Task: estimate the r²SCAN result for BaVO₂(PO₄) in P2₁/c.
Answer: optical permittivity ε_opt 3.45, ε_ionic 8.74, refractive index 1.86, birefringence Δn 0.103, sub-gap reflectivity R 0.090 and electronic dipole polarizability 13.3 Å³ per formula unit

Task: estimate the r2SCAN+rVV10 and r2SCAN result for chalcopyrite MgGeSb₂.
Answer: maximum longitudinal piezoelectric modulus e 0.03 C m⁻², max. longitudinal piezo coefficient d 0.5 pC/N, largest shear piezoelectric modulus d 1.7 pC/N, magnitude of the hydrostatic piezoelectric coefficient d_h 0.0 pC/N, highest longitudinal piezoelectric coefficient g 3.9 mV m/N and square of the maximum thickness-mode electromechanical coupling factor 0.0 %

Task: estimate the r²SCAN result for ScSbO₃ in R3m.
Answer: max. EO coefficient r_ij 6.11 pm/V, maximum n³r 49.5 pm/V and highest n³r normalized by the relative permittivity in the field direction 5.73 pm/V

Q: What does r²SCAN give for MgZr(SO₄)₃ in R3c (remark: signs depend on the cell's orientation)?
A: The lattice-mediated part of the Pockels coefficient r13 is -1.73 pm/V, the lattice-mediated part of the Pockels coefficient r22 is -1.05 pm/V, the lattice-mediated part of the Pockels coefficient r33 is 0.74 pm/V and the lattice-mediated part of the Pockels coefficient r51 is -0.11 pm/V.

Q: What does r²SCAN give for elpasolite K₂NaScF₆ in Fm-3m?
A: The heat of formation is -3.58 eV atom⁻¹.

Q: What does r2SCAN+SOC give for electrons in BaSr2ZrO5 in Immm?
A: The thermoelectric power at 300 K and a carrier density of 1e+18 cm⁻³ is -530 μV/K, the thermoelectric power at 300 K and a carrier density of 1e+19 cm⁻³ is -334 μV/K, the thermoelectric power at 300 K and a carrier density of 1e+20 cm⁻³ is -157 μV/K and the thermoelectric power at 300 K and a carrier density of 1e+21 cm⁻³ is -47 μV/K.

Q: What does r2SCAN+U give for CrHfTaO6 in P42nm (at 600 K)?
A: The phonon thermal conductivity (κ_ph) is 5.3 W m⁻¹ K⁻¹, the monoisotopic lattice thermal conductivity is 5.4 W m⁻¹ K⁻¹, the phonon thermal conductivity κ_ph in grains of size 100 nm is 3.8 W m⁻¹ K⁻¹, the lattice contribution to the thermal diffusivity is 1.6 mm²/s, the constant-volume heat capacity is 3.33 MJ/(m³ K) and the anharmonic phonon linewidth as a percentage of phonon frequency (weighted by heat capacity) is 3.8.

Q: What does r²SCAN give for CaGe(SO₄)₃ in R3c?
A: The rms atomic displacement of calcium per Cartesian direction at 0 K is 0.049 Å, the rms atomic displacement of germanium per Cartesian direction at 0 K is 0.035 Å, the rms atomic displacement of sulfur per Cartesian direction at 0 K is 0.040 Å and the rms atomic displacement of oxygen per Cartesian direction at 0 K is 0.063 Å.